{"formula": "gas-phase protolysis RuCp2 + HBr → RuCpBr + CpH", "xc": "ωB97X-D3(BJ)", "length of the newly formed Ru–Br bond in the first product [Å]": 2.38, "Ru–Br Mayer bond order in the first product (new bond)": 0.90, "charge on Ru in the first product from Hirshfeld population analysis [e]": 0.30, "length of the new hydrogen–carbon bond in the second reaction product [Å]": 1.11, "Mayer bond order (MBO) of the newly formed H–C bond in the second product": 0.92}